Simulation summary

the SnGe₃Se₃Te(112̄0) surface (R3m, No. 160) (10.1 Å film) was studied in GGA-PBEsol, where its ionization energy equals 4.63 eV.

the KCdSbCl₆(112̄0) surface (P312, No. 149) (10.3 Å film) was studied in N12, where its ionization energy equals 6.94 eV.